DFT results

cubic Mg3FeO4 in #221 by r²SCAN+U -> V/N 9.6 Å^3/atom
tetragonal MnCoRu14 in #123 by DFT (r2SCAN) -> average vacancy-set energy 2.34 eV
ThW2SiC in Cmcm, (112) surface by the study of adsorption in BEEF-vdW (on RPBE's structures) -> Bayesian error estimate σ for the adsorption energy of hydrogen (BEEF-vdW) 0.10 eV
Hg3TeS2 in C2 by DFT (r2SCAN) -> V/N 28.5 Å^3/atom
L10 NiZn(100) surface, NSP calculation by DFT (r2SCAN) -> surface formation energy 2.03 J/m2
Nb4AlC3 MAX phase by DFT-PBEsol -> V/N 12.7 Å^3/atom
Sb2OS2 in P4/nmm by r²SCAN+rVV10 -> theoretical energy gap of a single layer in vacuum 0.41 eV
monoclinic Hg11Cd12FeO24 in #12 by DFT (r2SCAN) -> bulk modulus B0 57 GPa
monoclinic ordered CuAlTe1.5S0.5 in #5 by r²SCAN+rVV10 -> density 5.04 g/cm3, E_hull (compound itself excluded from the hull) 33 meV atom⁻¹, cohesive energy per atom 3.80 eV atom⁻¹
trigonal Rh2Cu in #164 by DFT (r2SCAN) -> total magnetic moment per atom 0.00 μ_B/atom
ThCo2Sn2 in P4/nmm by DFT (r2SCAN) -> heat of formation -0.26 eV atom⁻¹
high-temperature Ba3Y(BO3)3 by DFT (r2SCAN) -> self-trapping energy of the electron polaron 0.80 eV, self-trapped electron level depth 2.72 eV
monoclinic MnSnI4(100) surface in #12 by r²SCAN+rVV10 -> surface formation energy 0.10 J/m2
monoclinic CaBi4O9(111) surface in #13 by DFT (r2SCAN) -> VBM depth below vacuum 6.60 eV
beta1-Mg3In(10-14) surface by DFT (r2SCAN) -> surface formation energy 0.69 J/m2
cubic Cu3TiSe4(111) surface in #215 by DFT (r2SCAN) -> surface formation energy 0.51 J/m2